According to r²SCAN, Si incorporated on the Co sublattice in L12 Co3Ta (Pm-3m) (1 in 24) has a density of electronic states g(E) within roughly 0.4 eV on either side of the Fermi level of 0.720 states/eV per atom. According to LDA (VWN), a neutral Sc-on-Pd antisite in Sc2PdAg (Fm-3m) (32-atom cell) has a density of electronic states g(E) within roughly 0.4 eV on either side of the Fermi level of 0.969 states/eV per atom. According to GGA-PBEsol, monoclinic Ge5SiC2 (Pm) has a density of electronic states g(E) within roughly 0.4 eV on either side of the Fermi level of 0.176 states/eV per atom. According to HSE06, Ti incorporated on the Hf sublattice in tetragonal AlHf4P (P4/mcc) (1 in 16) has a density of electronic states g(E) within roughly 0.4 eV on either side of the Fermi level of 0.421 states/eV per atom. At the r²SCAN level, monoclinic GaHf2Si2 (C2/m) shows a density of electronic states g(E) within roughly 0.4 eV on either side of the Fermi level of 0.382 states/eV per atom. At the HISS level, Ni incorporated on the Ru sublattice in tetragonal FeRuMgP2 (I-4m2) (1 in 5) shows a density of electronic states g(E) within roughly 0.4 eV on either side of the Fermi level of 0.243 states/eV per atom. At the vdW-DF3-opt2 level, rhombohedral PtTe (R-3m) shows a density of electronic states g(E) within roughly 0.4 eV on either side of the Fermi level of 0.466 states/eV per atom. According to r2SCAN+rVV10, a neutral Au-on-Ag antisite defect (site 3 of 7) in trigonal In2Ag7Au3 (P3m1) (48-atom cell) has a density of electronic states g(E) within roughly 0.4 eV on either side of the Fermi level of 0.307 states/eV per atom. According to v2-sregTM, Ca incorporated on the Zr sublattice in WC-type zirconium monotelluride (5.56% Ca) has a density of electronic states g(E) within roughly 0.4 eV on either side of the Fermi level of 0.428 states/eV per atom. At the BLYP level, Sn incorporated on the Sb sublattice in half-Heusler PdMgSb (5% Sn) shows a density of electronic states g(E) within roughly 0.4 eV on either side of the Fermi level of 0.398 states/eV per atom. At the HSE06 level, La2Ni2Au (Cmmm) shows a density of electronic states g(E) within roughly 0.4 eV on either side of the Fermi level of 0.547 states/eV per atom, a polycrystalline shear modulus in the Voigt-Reuss-Hill approximation of 22.60 GPa, an isotropic Young's modulus in the Voigt–Reuss–Hill (VRH) scheme of 61.71 GPa and a Poisson's ratio ν_H in the Hill approximation of 0.365. According to r2SCAN+SOC, a neutral Cu vacancy (site 1 of 3) in PtCu6 (R-3m) (28-atom cell) has a density of electronic states g(E) within roughly 0.4 eV on either side of the Fermi level of 0.316 states/eV per atom. At the HSE06 level, a neutral vacant Co site (next to 12 Co, 3 Mo and 1 Ta) in trigonal NiCo8MoTa2 (P3m1) (36-atom cell) shows a density of electronic states g(E) within roughly 0.4 eV on either side of the Fermi level of 0.414 states/eV per atom, a spin polarisation of the electronic states near the Fermi level of -14.52 %, a total spin magnetic moment of the cell of 46.05 Bohr magnetons and a largest on-site spin moment of 2.113 Bohr magnetons. At the r²SCAN level, tetragonal Zn5Zr4Hf (P4/mmm) shows a density of electronic states g(E) within roughly 0.4 eV on either side of the Fermi level of 0.427 states/eV per atom. According to HSE06, a neutral O interstitial in IrAgCu2Al4 (P3m1) (32-atom cell) has a density of electronic states g(E) within roughly 0.4 eV on either side of the Fermi level of 0.217 states/eV per atom. At the HSE06 level, Zr substituting for La in LaPd (Pnma) (25% Zr) shows a density of electronic states g(E) within roughly 0.4 eV on either side of the Fermi level of 0.619 states/eV per atom.